Simulation summary

- Te<sub>2</sub>W, two-dimensional (2D) nanosheet: GGA-PBE electron affinity 3.62 eV
- SnBiSbSe4, sheet: HSE06@PBE (remark: doubtful) electron affinity 4.75 eV
- MgO<sub>3</sub>Sn<sub>2</sub>, two-dimensional (2D) nanosheet: r²SCAN electron affinity 2.57 eV
- Bi<sub>2</sub>GeTe<sub>4</sub>, two-dimensional (2D) nanosheet: GGA-PBE electron affinity 4.13 eV
- Mo<sub>2</sub>S<sub>6</sub>W, two-dimensional (2D) nanosheet: HSE electron affinity 4.18 eV
- V2MoO8, sheet, -0.5% uniaxial strain along a shortest lattice vector: r²SCAN (remark: doubtful) electron affinity 7.15 eV
- HSnPO3, sheet: HSE06@PBE electron affinity 1.64 eV
- MoSSe, two-dimensional (2D) nanosheet, strained +4.8% along both in-plane axes: LDA electron affinity 4.66 eV
- IMgPZn, two-dimensional (2D) nanosheet: HSE06@PBE (remark: doubtful) electron affinity 1.91 eV
- OSn, two-dimensional (2D) nanosheet: HSE06@PBE electron affinity 2.72 eV
- CrGe<sub>2</sub>Te<sub>6</sub>W, two-dimensional (2D) nanosheet: r²SCAN (remark: doubtful) electron affinity 4.81 eV
- ordered W<sub>0.5</sub>Mo<sub>0.5</sub>O<sub>3</sub>, two-dimensional (2D) nanosheet: GGA-PBEsol (remark: doubtful) electron affinity 7.69 eV
- Bi5SbSeTe8, sheet: GGA-PBEsol electron affinity 4.53 eV
- ordered Hf<sub>0.5</sub>Zr<sub>0.5</sub>S<sub>2</sub>, two-dimensional (2D) nanosheet, in-plane uniaxial ε = +1%, ⊥ shortest lattice translation: PBE+SOC electron affinity 5.22 eV
- As, sheet: GGA-PBEsol electron affinity 3.87 eV
- GeSb<sub>2</sub>Te<sub>4</sub>, two-dimensional (2D) nanosheet, at the lattice parameters of SnSb<sub>2</sub>Te<sub>4</sub>: r²SCAN electron affinity 4.27 eV
- ordered W<sub>0.5</sub>Mo<sub>0.5</sub>S<sub>1.5</sub>Se<sub>0.5</sub>, two-dimensional (2D) nanosheet: GGA-PBEsol (remark: doubtful) electron affinity 4.06 eV
- ordered Cd<sub>0.5</sub>Zn<sub>0.5</sub>Br<sub>2</sub>, two-dimensional (2D) nanosheet: PBEsol+D3(BJ) electron affinity 3.20 eV
- GeSe, two-dimensional (2D) nanosheet, strained +3% along both in-plane axes: LDA electron affinity 3.82 eV
- ordered MoS<sub>1.5</sub>Se<sub>0.5</sub>, two-dimensional (2D) nanosheet: PBE0@PBE (remark: doubtful) electron affinity 3.15 eV
- CrSiTe<sub>3</sub>, two-dimensional (2D) nanosheet, strained +3% along both in-plane axes: GGA-PBE electron affinity 4.49 eV
- ordered GeTe<sub>0.5</sub>Se<sub>0.5</sub>, two-dimensional (2D) nanosheet, +1% uniaxial strain along the shortest lattice vector: LDA electron affinity 3.91 eV
- Bi₂SSeTe, two-dimensional crystal, +1.5% biaxial strain in its plane: r²SCAN (remark: doubtful) electron affinity 4.79 eV
- Sb4Se3Te3, sheet: r²SCAN (remark: doubtful) electron affinity 4.32 eV
- CaSn3O4, sheet: SCAN (remark: doubtful) electron affinity 1.68 eV
- GeS, sheet: HSE06@PBE electron affinity 2.90 eV
- Br<sub>2</sub>Cd, two-dimensional (2D) nanosheet: GGA-PBE electron affinity 4.10 eV
- HfO<sub>2</sub>, two-dimensional (2D) nanosheet: HSE03 electron affinity 2.62 eV
- BiS<sub>6</sub>Sb<sub>3</sub>, two-dimensional (2D) nanosheet, strained +1.6% along both in-plane axes: HSE electron affinity 5.02 eV
- S<sub>2</sub>Se<sub>4</sub>Sn<sub>3</sub>, two-dimensional (2D) nanosheet, in-plane uniaxial ε = -1%, ⊥ shortest lattice translation: GGA-PBEsol electron affinity 5.22 eV
- Bi<sub>2</sub>Te<sub>3</sub>, two-dimensional (2D) nanosheet, strained +2% along both in-plane axes: HSE03 electron affinity 4.64 eV
- SeSn, two-dimensional (2D) nanosheet: GGA-PBE electron affinity 3.31 eV